Computed values

Formula	Symmetry	Case	Method	DOS mass of electrons mde from G0W0 quasiparticle bands [m0]
BeSi5C4N2	P-4m2	start: r²SCAN, carriers: electrons	G0W0 from r²SCAN, with spin-orbit coupling where it matters, at 300 K	0.69
TlSc2PS2	P-3m1	start: r²SCAN, carriers: electrons	G0W0 from r²SCAN, with spin-orbit coupling where it matters, at 300 K	0.82
CeBaN₂	R3̄m, no. 166	start: r²SCAN, carriers: electrons	G0W0 from r²SCAN, with spin-orbit coupling where it matters, at 300 K	0.68
Pd2HfS6	P-3m1	-	G0W0 from r²SCAN, with spin-orbit coupling where it matters, at 300 K	3.15
BaTa₂O₆ (barium metatantalate)	P4/mmm, no. 123	-	G0W0 from r²SCAN, with spin-orbit coupling where it matters, at 300 K	0.67
In2SiSe	I-42d	start: r²SCAN, carriers: electrons	G0W0 from r²SCAN, with spin-orbit coupling where it matters, at 300 K	0.07
AgTaO₃ (silver tantalate)	R3̄c, no. 167	-	G0W0 from r²SCAN, with spin-orbit coupling where it matters, at 300 K	1.80